DFT results

Within HSE06, SnCd3SSe3 (I4mm) is found to have an electronic density of states near the Fermi level (within about 0.2 eV) of 0.091 states/eV per atom.

Within r2SCAN, TiPdAu (I4mm) (-2% strain applied along the [110] axis) is found to have an electronic density of states near the Fermi level (within about 0.2 eV) of 0.451 states/eV per atom, a mean Fermi velocity ⟨vF⟩ of 4.170 10⁵ m/s, a strain energy Es of 5.202 meV/atom and a stress along the uniaxial loading direction (positive for tension) of -5.017 GPa.

Within HSE03, TiNb4C4 (I4/m) (-2% strain applied along the [110] axis) is found to have an electronic density of states near the Fermi level (within about 0.2 eV) of 0.357 states/eV per atom.

Within LDA, Cu3In2 (P-3m1) is found to have an electronic density of states near the Fermi level (within about 0.2 eV) of 0.237 states/eV per atom.

Within MVS, SrCuSe2 (Cmcm) is found to have an electronic density of states near the Fermi level (within about 0.2 eV) of 0.137 states/eV per atom.

Sr2Os4GeP3 (Amm2) (at p = 12 GPa) was studied in r2SCAN, where its electronic density of states near the Fermi level (within about 0.2 eV) equals 0.339 states/eV per atom.

Within MS-B86bl, Ti5Mo3 (P4/mmm) (-2.25% strain along [001], no Poisson relaxation) is found to have an electronic density of states near the Fermi level (within about 0.2 eV) of 1.524 states/eV per atom.

Within MS0, Sc5FePd4 (P4/mmm) is found to have an electronic density of states near the Fermi level (within about 0.2 eV) of 0.501 states/eV per atom.

Within revTPSS, ZrAuSn (P-6m2) is found to have an electronic density of states near the Fermi level (within about 0.2 eV) of 0.545 states/eV per atom.

BaAuSn (P-6m2) was studied in LDA (VWN), where its electronic density of states near the Fermi level (within about 0.2 eV) equals 0.498 states/eV per atom and its mean Fermi velocity ⟨vF⟩ equals 4.864 10⁵ m/s.

Within LDA, AlGaTe2 (P4/nmm) (-1.5% biaxial strain in the (001) plane) (remark: doubtful: the k-mesh, or the interpolation on it, may be too coarse) is found to have an electronic density of states near the Fermi level (within about 0.2 eV) of 0.447 states/eV per atom.

PtRe2Se2Te4 (P-6m2) was studied in r2SCAN+rVV10, where its electronic density of states near the Fermi level (within about 0.2 eV) equals 0.592 states/eV per atom, its electron spin polarization in an energy window around EF equals 22.39 % and its maximum spin magnetic moment on a single atom equals 0.896 μB.

Within HSE06+D3(BJ), WV2S4Se2 (P-6m2) (in the unit cell of WTa2S4Se2) is found to have an electronic density of states near the Fermi level (within about 0.2 eV) of 0.070 states/eV per atom, an electron spin polarization in an energy window around EF of 33.08 % and a maximum spin magnetic moment on a single atom of 1.256 μB.

Within HSE06, VC (P6_3/mmc) (hexagonal wurtzite as starting point) is found to have an electronic density of states near the Fermi level (within about 0.2 eV) of 0.418 states/eV per atom and a mean Fermi velocity ⟨vF⟩ of 6.290 10⁵ m/s.

Ag3PO4 (P-43m) was studied in vdW-DF2, where its electronic density of states near the Fermi level (within about 0.2 eV) equals 0.076 states/eV per atom.

Within r2SCAN+SOC, Ti6CoPt (I4/mmm) (+2% (001) biaxial strain, out-of-plane dimension fixed) (remark: doubtful: the average over energy may be far from the value at the Fermi level itself, and can even change the other way) is found to have an electronic density of states near the Fermi level (within about 0.2 eV) of 1.234 states/eV per atom.